A C self-interstitial (C_i) in 3C-SiC (#216) (3C polytype, charge 0, spin 1, about D2d symmetry) was studied in PBEsol on HSE06 geometries (remark: such values missed their lab check; not a gapped ground state in this method; not corrected for spin contamination), where its DSS equals 1797 MHz and its spin-spin ZFS parameter abs(ESS) equals 0.00 MHz.